Computed values

Compound & Theory & Remark & Result \\
\hline
R-3m CdCN2(01-12) on P2/c GdTaO4(001) & r2SCAN+rVV10 & - & work of separation 0.97 J/m²; shortest distance across 2.32 Å; interface dipole -0.31 eV \\
SrCaSn(100) covered by AlF3(01-12) & r2SCAN+rVV10 & - & work of separation 0.63 J/m²; shortest distance across 2.23 Å; interface dipole 1.61 eV \\
InSe(0001) (P-6m2) covered by BeTe(111)B & r2SCAN+rVV10 & - & work of separation 0.43 J/m²; shortest distance across 2.28 Å; interface dipole 1.04 eV \\
Pnma PdSi(111) on F-43m GaSb(110) & r2SCAN+rVV10 & this method failed a lab check: work of separation & work of separation 1.34 J/m² \\
MgSe2(100) covered by V5Si3(100) & r2SCAN+rVV10 & this method failed a lab check: work of separation & work of separation 3.06 J/m² \\
interface between Tl(0001) and delafossite-type PtCoO2(01−12) & r2SCAN+rVV10 & - & work of separation 1.25 J/m²; work of adhesion (at most twice the metal's surface energy) 0.94 J/m²; contact angle 0 degrees; spacing 2.02 Å \\
Mg2V2O7(001) covered by CoGa(110) & r2SCAN+rVV10 & this method failed a lab check: work of separation & work of separation 0.57 J/m² \\
La2Si2O7(011) covered by Pd3B(001) & r2SCAN+rVV10 & this method failed a lab check: work of separation & work of separation 1.03 J/m² \\
ZnGeN2(010) covered by Si(100) & r2SCAN+rVV10 & - & work of separation 2.88 J/m²; shortest distance across 1.78 Å; interface dipole 0.63 eV \\
Bi2OS2(001) covered by MgO2H2(0001) & r2SCAN+rVV10 & - & work of separation 0.33 J/m²; shortest distance across 2.48 Å; interface dipole -0.54 eV \\
NiSi(111) covered by YSb(100) & r2SCAN+rVV10 & - & work of separation 1.95 J/m²; shortest distance across 2.49 Å; contact potential -0.44 eV \\
R-3m CuRhO2(01-12) on P4/nmm BaZrN2(001) & r2SCAN+rVV10 & - & work of separation 1.24 J/m²; shortest distance across 2.26 Å; interface dipole 2.51 eV \\